Simulation summary

We ran DFT-r2SCAN on orthorhombic Rb3OCl (Cmcm) and found that its formation energy per atom is -1.52 eV/atom.